Calculated properties

| crystal | symmetry | case | method | result |
|---|---|---|---|---|
| K2RbAuBr2 | Imm2 | - | DFT (PBEsol) | Θ$_D$ (elastic) 131.8 K |
| K$_2$CuP | Cmcm, orthorhombic | neutral K-site vacancy, 32-atom simulation cell | DD-RSH-CAM | calculated maximum bandgap in the neighbourhood of the Fermi energy 1.791 eV; net magnetic moment of the simulation cell (spin only) 1 μB; maximum local spin moment 0.163 μB |